compound, case, theory, remark, E_a (from the adsorbed state) [eV], transition state energy E_TS referenced to the free reactants [eV], reverse barrier from the adsorbed products [eV], "effective barrier (largest energy rise from an earlier to a later state along the pathway, including desorption) [eV]"
a-SiO2 with 4.1 F atoms/nm², "etch step (*O)SiF3 + H2O(g) → *OH + SiF3(OH)(g) (H2O breaking the last Si-O back bond; once the site has reacted with 1 HF), at the Si that starts bonded to F at 1.56, F at 1.57, F at 1.57 and O at 1.61 Å, whose 1.61 Å bond breaks, 1.45 nm² cell", RPBE//r²SCAN+rVV10, "r2SCAN+rVV10 missed its lab check on barriers; one patch of a glass that a learned potential made; one site of one small amorphous model; the surface is metastable, as it has a lower form", 1.02, 1.07, 1.36, 1.07